Calculated properties

crystal, theory, remark, ΔE relative to the B1 phase [meV atom⁻¹]
orthorhombic GeSe, PBE+D2, doubtful: it includes the strain energy of another functional's geometry, -11.29